Crystal  Space group  Theory  Remark  E_mix (ref. AlN and ScN, both P42/mnm) [meV atom⁻¹]
orthorhombic ordered Sc0.5Al0.5N  Cmmm  GGA-PBEsol  doubtful: the cell and its end members may not have kept one structure  84.89